First-principles data

r²SCAN run on CsF4O2OsRb in Cm, +3% biaxial strain in the (001) plane, other dimensions held (remark: doubtful: two programs disagree under PBEsol) finished: minimum distance from Cs to its nearest neighbors = 3.122 Å